Computed values

crystal  system  theory  computed widest gap near the Fermi level [eV]  computed gap between filled and empty levels [eV]  net spin moment of the cell [μB]  largest spin moment on one atom [μB]
cubic double perovskite strontium aluminum tantalate  Ta-site Cd, 1 in every 4 substituted  r2SCANh  4.035  0.000  3  0.329